crystal; space group; case; functional; remark; result
thermal atomic layer deposition of iridium on the Ir(111) surface from Ir(EtCp)(cod) followed by (CH3)2NNH2; -; doses: 10 Pa for 2 s then 100 Pa for 10 s, with 5 s purges, cod: 1,5-cyclooctadiene; a mean-field microkinetic model on rev-vdW-DF2 (worse than guessing on published processes); "this model missed its lab check; the model has no sink for the precursor's carbon, so any that stays limits growth; no growth of Ir, with solid C favoured; that may be false, as this functional puts deposition too far uphill"; "net Ir growth per cycle at 100 °C 0.00 atoms/nm²; net Ir growth per cycle at 200 °C 0.00 atoms/nm²; net Ir growth per cycle at 300 °C 0.00 atoms/nm²; net Ir growth per cycle at 400 °C 0.00 atoms/nm²"
dissociation of gaseous Ni(CO)(PH3) into Ni(PH3) and CO; -; -; CCSD(T)//ωB97X-D3(BJ); "not checked against measurements; some of this molecule's thresholds have a large triples correction"; BDE at 0 K 2.25 eV
Mo; No. 229; P substituting for Mo at the (112) coherent twin boundary; RPBE on r2SCAN geometries; not checked against measurements; "segregation energy at the site closest to the fault plane (negative = bound) -0.125 eV; ΔE_seg (most favorable site near the fault, negative = segregation favored) -0.414 eV"
amorphous SiO2 with 4.1×10¹⁴ OH/cm²; -; "tricarbonyl(trimethylenemethane)ruthenium adsorbed on a full inhibitor layer of butyltrihydroxysilane (bound by Si(nBu)(OH)3 + H* → SiC4H11O2* + H2O; 2.8 per nm²), 1.45 nm² supercell"; optB88-vdW//r2SCAN+rVV10; "not checked against measurements; one patch of a glass that a learned potential made; the slab has a lower form"; molecular E_ads, negative for exothermic adsorption -0.91 eV
gaseous toluene; -; "C atom (bonded to H and 2 C; the highest in binding energy of 3 such; one of 2 alike), isolated molecule"; HSE06 ΔSCF on r2SCAN+rVV10 geometries; -; "C 1s CEBE (vs. vacuum, calibrated to one measured line) 290.20 eV; carbon 1s core-electron binding energy shift (ΔCEBE) from C bonded to 4 H in gaseous CH4 -0.64 eV"
solid Zr(C13H15)(C7H7) (C13H15 has SMILES CC(C)(C)[c-]1ccc2ccccc21, C7H7 has SMILES C1=CC=C[CH-]C=C1); -; crystalline molecular solid, P21/c symmetry, primitive-cell Z = 4; PBE0-D4//rev-vdW-DF2; the same calculation in rev-vdW-DF2 missed its lab check on differences between like compounds; "static energy of sublimation ΔE_sub, phonons and molecular vibrations excluded 112.8 kJ mol⁻¹; ΔH_sub(298 K) estimated as ΔE_static − 2RT 107.9 kJ mol⁻¹; D4 contribution to ΔE_sub (static) 119.7 kJ mol⁻¹"
Cu (fcc) symmetric tilt GB (Σ83, plane (735), axis [11-2]); -; -; PBEsol; not checked against measurements; work of separation (W_sep) 2.82 J m⁻²
monoclinic ZrO2; No. 14; Zr_{i}, charge -1, spin 1/2, about C1 symmetry, nucleus: Zr with 7 O at 2.04 to 2.34 Å, 4.19 Å from the atom with the most spin; r2SCAN on HSE06 geometries; -; site spin magnetisation (Voronoi-cell integration) -0.046 electrons
RuLuB2; No. 62; geometry optimized at the r²SCAN level, axis convention b < a < c; PBEsol + Boltzmann transport with a constant mean free path; the same calculation in r2SCAN missed its lab check; "low-field ordinary Hall constant at 295 K for a field applied along the a direction (positive if hole-like) 3.65 ×10⁻¹⁰ m³/C; ordinary Hall coefficient R0 at 295 K in a weak field parallel to b (negative for electron-like carriers) 5.20 ×10⁻¹⁰ m³/C; low-field ordinary Hall coefficient RH at 295 K for B ∥ c 2.32 ×10⁻¹⁰ m³/C; direction-averaged ordinary low-field Hall coefficient RH at 295 K (negative for electrons) 3.72 ×10⁻¹⁰ m³/C"
oxygen interstitial in a TiN(001)/amorphous Al2O3/TiN(001) sandwich with 5.2 additional oxygen atoms per nm²; -; 2.1 Å from the outermost electrode layer at interface 2, areal density 8.6×10¹³ cm⁻²; PBEsol; "one site in one model; the defect moves or rebonds away from this site; includes another atom's leaving its site; includes a wider rearrangement of the stack; not checked against measurements"; formation energy at the metal gate Fermi level, chemical potential from O2 molecules -1.51 eV
water attack on SiH(SiH3)2-H (a cluster analogue of silicon) with Si–H bond rupture in aqueous media; -; 2 additional explicit water molecules, pure water, direct pathway without an adduct; B3LYP-D4/C-PCM; this method missed its lab check; Gibbs free energy rise ΔG (25 °C, between the two barrier-defining points of ωB97M-V) 155.9 kJ mol⁻¹
capture of a free electron by vapor-phase W(C6H6)2 with dissociation to W(C6H6)⁻ + C6H6; -; -; ωB97M-V//ωB97X-D3(BJ); "not checked against measurements; a ground state's spin is unsure"; thermodynamic threshold energy at 0 K 3.29 eV
non-crystalline In–Ga–Zn oxide with [In]:[Ga]:[Zn] = 1:1:4; -; "Zn atom (bonded to 4 O; 2.61 Å from the defect) at an O vacancy (charge +2; the missing O was bonded to 2 Ga and 1 Zn; nearest metals Zn at 2.6 Å, Ga at 3.0 Å, Zn at 3.1 Å, Ga at 3.1 Å and In at 3.1 Å)"; LAK on r2SCAN geometries; "such values missed their lab check; a learned potential made the glass; includes a lasting rearrangement of the glass"; ⁶⁷Zn quadrupolar coupling constant C_Q 23.0 MHz
SiClI + I⁻ channel of DEA to gaseous SiClI2; -; -; r2SCAN-D4//ωB97X-D3(BJ); not checked against measurements; thermodynamic threshold energy at 0 K -1.24 eV
Ti-doped polar orthorhombic Hf0.5Zr0.5O2 (Pca2₁) with Ti on 3.12% of cation sites; -; zero external stress, single Zr16Hf15TiO64 SQS cell, concerted ferroelectric switching via tetragonal geometry; r2SCAN+rVV10; -; "V‡ per cation site 33.49 Å³; calculated Eg (at the transition state) 3.71 eV"
gaseous nHexNH2; -; name: hexylamine; binary-encounter-Bethe (BEB) theory on Hartree-Fock orbitals with an ωB97M-V threshold; -; maximum total electron ionization cross section σ_max 18.4 Å²
butanal adsorbed on bare Co(0001); -; undissociated, 1.19 molecules/nm²; vdW-DF2; -; shortest C(adsorbate)-Co(surface) bond length 2.05 Å
CH2CH(C)C(CCH)CHC(ads) → CH2CHC(CCH)CHC(ads) + C(ads) on Ru(10-15); -; -; r2SCAN+rVV10//rev-vdW-DF2; not checked against measurements; reaction energy for separately adsorbed reactants and products -1.10 eV
CO2 adsorbed on Al/Co-terminated CoAl(110); -; -; optB88-vdW//rev-vdW-DF2; the same calculation in rev-vdW-DF2 missed its lab check; "energy of adsorption (negative = exothermic) -0.91 eV; formation energy relative to H2O(g), CH4(g) and H2(g) 0.96 eV"
bare anatase TiO2(101); -; ordered monolayer of the phosphonic acid C8H19O3P (R-PO(OH)2 → RPO3H* + H*, R = octyl, H* on a surface anion), 3.45 molecules per nm², 2 per cell; BEEF-vdW on rev-vdW-DF2 geometries; "this kind of calculation missed its lab check; such changes were mostly too negative"; ΔWF upon coating (vacuum-level offset, band bending not included) -1.31 eV
Y-doped polar orthorhombic ZrO2 (Pca2₁) with Y on 6.25% of cation sites and charge-compensating vacancies on 1.56% of O sites; -; polar-phase (001) in-plane lattice, ε∥ = +2%, this phase in its lowest-energy epitaxial orientation, single quasirandom Zr30Y2O63 supercell; r2SCAN; not checked against measurements; "shortest edge length of the pseudo-cubic unit cell 5.033 Å; bpc (apc ≤ bpc ≤ cpc) 5.189 Å; longest edge of the pseudocubic cell 5.401 Å"
amorphous Al2O3 (OH density 7.2 nm⁻²) bearing the surface product of Mo(C6H6)2 → Mo(C6H6)* + C6H6; -; reaction Mo(C6H6)* + H2 → MoH(C6H6)* + H* (with that H on an atom that held the fragment), 1.11 nm² supercell; r2SCAN+rVV10; "one patch of a glass that a learned potential made; the precursor's own reaction is doubtful; the saddle may be that of another motion; the slab has a lower form"; "qB(reacting O, TS) from Bader charge analysis -1.53 e; qB(reacting Mo, TS) from Bader charge analysis 0.73 e"
OH-covered Cu2O(100) (5.6 bridging OH per nm²), a model for native Cu oxide; -; "reaction [C6H6N]* + MoCl5 → Cl* + [C6H6N]MoCl4 at a full inhibitor layer of aniline (bound by aniline + OH* → C6H6N* + H2O; 4.2 per nm²), 1.43 nm² supercell"; HSE06-D3(BJ)//r2SCAN+rVV10; "not checked against measurements; a surface atom is drawn up, over an unknown barrier; from a constrained structure, not a true saddle; its electronic state is in doubt"; energy of the transition state with respect to the separated reactants 1.45 eV
interstitial H in amorphous In-Zn oxide (In:Zn = 1:1); -; mean over sites, Fermi level at the conduction band minimum, against ½H2; HSE06; "a learned potential made the glass; not checked against measurements; some of its traps are shallow in r2SCAN, and may ionise in a larger cell"; "energy of formation for charge state -1 0.82 eV; defect formation energy ΔEf(q = -1) with q = -1 limited to hydride geometries 1.35 eV"
a-InGaZnO4 at a low density of 5.53 g/cm³; -; "O atom (neighbours Ga at 1.91 Å (which has 4 O), Zn at 1.99 Å (4 O), Zn at 1.99 Å (4 O), Zn at 2.07 Å (4 O); 2.94 Å from the defect) at an O vacancy (charge +1; the missing O was bonded to 1 In, 1 Ga and 1 Zn; nearest metals Ga at 1.7 Å, Zn at 1.9 Å, In at 2.3 Å, Ga at 2.8 Å and Ga at 3.3 Å)"; LAK on r2SCAN geometries; "a learned potential made the glass; this form is never the stable one in HSE06"; "s-like net spin within the atom's PAW radius 0.005 electrons; p-orbital spin population in the atom's PAW sphere 0.055 electrons"
an O vacancy with added N near the interface of amorphous Al2O3 on amorphous InGaZn4O7; -; 2.2 Å into the amorphous InGaZn4O7 from interface 1; r2SCAN; "one site in one model; not checked against measurements"; "N binding energy at fixed charge state q = +1 (free-atom reference, positive = bound) 3.68 eV; N binding energy at fixed charge state q = 0 (free-atom reference, positive = bound) 4.32 eV; N binding energy with EF at the conduction band edge of a-InGaZn4O7 (free-atom reference, positive = bound) 4.62 eV"
SiBrCl3(ads) → SiCl3(ads) + Br(ads) on TiSi(210) (Si termination, b < c < a setting); -; -; rev-vdW-DF2; not checked against measurements; reaction energy for separately adsorbed reactants and products -1.78 eV
reaction SiF* → F* + Si* on Ni/Si-terminated NiSi(010) (axes b < a < c); -; -; RPBE//rev-vdW-DF2; -; barrier height from the adsorbed reactant to the transition state 0.93 eV
dissociative ionization of gaseous COF2 into CF2 + O⁺ + 2 e⁻ by electron impact; -; -; ωB97M-V//ωB97X-D3(BJ); not checked against measurements; thermodynamic threshold energy at 0 K 20.52 eV
HfO2(-111) (monoclinic, clean surface); -; C atom (bonded to 2 H, C and Ga, and to Hf of the surface) of intact adsorbed GaEt3, coverage = 0.76/nm2; r2SCAN on r2SCAN+rVV10 geometries; -; "Bader charge on C in the ground state -0.43 e; q_Bader(C) with the core hole (hole charge included) -1.19 e; adsorbate Bader electron gain in the core-hole state (overstates charge transfer) 0.16"
H elimination from cyclo[C(CH2CH3)(SiH3)CHCHCHCH]* to give cyclo[C(CH2CH3)(SiH2)CHCHCHCH]* + H* on the Si-terminated (011) face of IrSi (b < a < c); -; -; r2SCAN+rVV10//rev-vdW-DF2; not checked against measurements; reaction energy for separately adsorbed reactants and products -1.77 eV
the reaction SiHCl3* → SiCl3* + H* on Ru/Si-terminated CsCl-type RuSi(110); -; -; RPBE//rev-vdW-DF2; "the path may rise further; it probably has a faster way to split; only an estimate, as no saddle converged; the top lies below the separated reactants or products"; transition-state energy referenced to the vapour-phase reactant 0.37 eV